Calculated properties

According to PBEsol, GaCuSeTe [I2$_1$2$_1$2$_1$] has a formation energy from the elements of -0.3 eV atom⁻¹.
According to LDA, ordered Mg$_{0.5}$Zn$_{0.5}$SiO$_3$ [Pmc2$_1$] has an electron effective mass of 0.36 mₑ.